Computed values

When CoGaSn (F-43m) is calculated with RPA@r²SCAN, the formation enthalpy is -0.1 eV atom⁻¹.
We ran WC on AlCd2N4P (Pmn21) (remark: doubtful: it includes the strain energy of another functional's geometry) and found that its formation enthalpy is -0.5 eV atom⁻¹.